## C (Fd-3m), B on C's site next to interstitial C, charge 0, spin 1/2, about Cs symmetry
DD-PBE0 on HSE06 geometries results
net spin on all the B atoms: 0.01 electrons
net spin on all the C atoms: 0.99 electrons